Relaxed structures from a DFT study of these cases:
- bulk tetragonal (P4mm) PbTiO3; stress-free
- bulk fcc Cu; stress-free
- a shorted capacitor of tetragonal (P4mm) PbTiO3 (001) between Cu(001) electrodes; 17 cation planes thick, ending in TiO2, fcc Cu strained to fit the film, abrupt single-domain model

They can include metastable forms, forms that only their symmetry keeps from distorting, and reference structures, such as a clean host or a free molecule. Many lattices were held, and may come from another functional. Learned potentials proposed many of the starting structures, and made any amorphous part.

A periodic stack of film and electrode (12 Cu, 26 O, 8 Pb and 9 Ti atoms), relaxed in r2SCAN+rVV10 with its third lattice vector free:
55
Lattice="3.8785 0 0 0 3.8785 0 0 -1.9393 44.1406" pbc="T T T"
Pb 0 0 0.014
O 1.939 0 1.723
O 0 1.939 1.724
Ti 1.939 1.939 1.983
O 1.939 1.939 3.795
Pb 0 0 4.104
O 1.939 0 5.796
O 0 1.939 5.797
Ti 1.939 1.939 6.047
O 1.939 1.939 7.86
Pb 0 0 8.173
O 1.939 0 9.864
O 0 1.939 9.864
Ti 1.939 1.939 10.113
O 1.939 1.939 11.927
Pb 0 0 12.24
O 1.939 0 13.93
O 0 1.939 13.93
Ti 1.939 1.939 14.179
O 1.939 1.939 15.993
Pb 0 0 16.306
O 1.939 0 17.996
O 0 1.939 17.996
Ti 1.939 1.939 18.242
O 1.939 1.939 20.061
Pb 0 0 20.367
O 1.939 0 22.06
O 0 1.939 22.06
Ti 1.939 1.939 22.288
O 1.939 1.939 24.126
Pb 0 0 24.401
O 1.939 0 26.119
O 0 1.939 26.119
Ti 1.939 1.939 26.285
O 1.939 1.939 28.173
Pb 0 0 28.398
O 1.939 0 30.165
O 0 1.939 30.166
Ti 1.939 1.939 30.208
Cu 1.939 0 32.198
Cu 0 1.939 32.199
Cu 0 0 33.75
Cu 1.939 1.939 33.688
Cu 1.939 0 35.261
Cu 0 1.939 35.259
Cu 0 0 36.787
Cu 1.939 1.939 36.781
Cu 1.939 0 38.332
Cu 0 1.939 38.305
Cu 0 0 39.86
Cu 1.939 1.939 39.858
O 0 0 41.797
O 1.939 1.939 41.793
Ti 1.939 0 42.081
O 1.939 0 43.877
